DFT results

| formula | space group | functional | result | lab value |
|---|---|---|---|---|
| ordered Cd₀.₅Zn₀.₅Se | P3m1 | DFT (PBEsol) | theoretical density 5.508 g/cm3; mean NN distance 2.511 Å; a 4.131 Å; unit-cell edge length c 13.70 Å; mean distance between the selenium site and the 4 closest atoms 2.546 Å | - |
| ordered Mo₀.₅W₀.₅S₃ | P4mm | DFT (PBEsol) | theoretical density 3.391 g/cm3; mean NN distance 2.206 Å; a 6.295 Å; unit-cell edge length c 5.835 Å; mean distance between the S site and its first-shell neighbors 2.265 Å | - |
| LuGaO₃ | C2/m | DFT (PBE) | theoretical density 7.387 g/cm3; mean NN distance 1.927 Å; a 13.23 Å; lattice constant b 3.313 Å; unit-cell edge length c 6.120 Å; lattice parameter β (conventional cell) 101.2 degrees | LuGaO3 (phase not stated): density = 8.8 g/cm³ |
| Li3Hg2SbO6 | C2/m | DFT-LDA | theoretical density 7.844 g/cm3; mean NN distance 2.076 Å; a 5.599 Å; lattice constant b 9.943 Å; unit-cell edge length c 5.230 Å; lattice parameter β (conventional cell) 111.5 degrees | - |